First-principles data

Crystal	Symmetry	Theory	Result
orthorhombic CoInGa<sub>2</sub>	Cmcm	r2SCAN meta-GGA	ε<sub>2</sub>^inter(3 eV) 32; ε<sub>2</sub>^inter(5 eV) 7.8
cubic Mn	I-43m	r2SCAN meta-GGA	ε<sub>2</sub>^inter(3 eV) 14; ε<sub>2</sub>^inter(5 eV) 8.7
rhombohedral Ca<sub>4</sub>Au<sub>3</sub>	R-3m	r2SCAN meta-GGA	ε<sub>2</sub>^inter(3 eV) 3.2; ε<sub>2</sub>^inter(5 eV) 4.4
hexagonal GdAu<sub>2</sub>Zn<sub>3</sub>	P6/mmm	r2SCAN meta-GGA	ε<sub>2</sub>^inter(3 eV) 11; ε<sub>2</sub>^inter(5 eV) 8.0
orthorhombic MgZr<sub>5</sub>Zn<sub>6</sub>	Immm	r2SCAN meta-GGA	ε<sub>2</sub>^inter(0.5 eV) 43; ε<sub>2</sub>^inter(0.75 eV) 40; ε<sub>2</sub>^inter(1 eV) 29; ε<sub>2</sub>^inter(1.25 eV) 26; ε<sub>2</sub>^inter(1.5 eV) 29; ε<sub>2</sub>^inter(2 eV) 23
tetragonal Ta<sub>4</sub>NiGe	P4/mcc	r2SCAN meta-GGA	ε<sub>2</sub>^inter(3 eV) 19; ε<sub>2</sub>^inter(5 eV) 11
cubic SrMg<sub>3</sub>Rh	Pm-3m	r2SCAN meta-GGA	ε<sub>2</sub>^inter(3 eV) 12; ε<sub>2</sub>^inter(5 eV) 3.3
orthorhombic ScMg<sub>5</sub>In<sub>6</sub>	Immm	r2SCAN meta-GGA	ε<sub>2</sub>^inter(0.5 eV) 100; ε<sub>2</sub>^inter(0.75 eV) 66; ε<sub>2</sub>^inter(1 eV) 49; ε<sub>2</sub>^inter(1.25 eV) 43; ε<sub>2</sub>^inter(1.5 eV) 36; ε<sub>2</sub>^inter(2 eV) 23
orthorhombic Y<sub>3</sub>Sc	Imm2	r2SCAN meta-GGA	ε<sub>2</sub>^inter(0.5 eV) 27; ε<sub>2</sub>^inter(0.75 eV) 29; ε<sub>2</sub>^inter(1 eV) 27; ε<sub>2</sub>^inter(1.25 eV) 24; ε<sub>2</sub>^inter(1.5 eV) 21; ε<sub>2</sub>^inter(2 eV) 20
rhombohedral ordered AgIn<sub>0.5</sub>Ga<sub>0.5</sub>	R-3m	r2SCAN meta-GGA	ε<sub>2</sub>^inter(3 eV) 6.5; ε<sub>2</sub>^inter(5 eV) 3.4
Pd5PtAs	P4/mmm	r2SCAN meta-GGA	ε<sub>2</sub>^inter(0.5 eV) 90; ε<sub>2</sub>^inter(0.75 eV) 61; ε<sub>2</sub>^inter(1 eV) 41; ε<sub>2</sub>^inter(1.25 eV) 27; ε<sub>2</sub>^inter(1.5 eV) 23; ε<sub>2</sub>^inter(2 eV) 18
orthorhombic NaPd<sub>4</sub>P<sub>2</sub>	Cmmm	r2SCAN meta-GGA	ε<sub>2</sub>^inter(3 eV) 9.6; ε<sub>2</sub>^inter(5 eV) 3.6